Crystal & Functional & Remark & Adsorption energy from the free atom (negative if bound) [eV] \\
\hline
single O adatom on clean InP(110) & HSE06+D3(BJ)//r²SCAN+rVV10 & not checked against measurements & -4.324 \\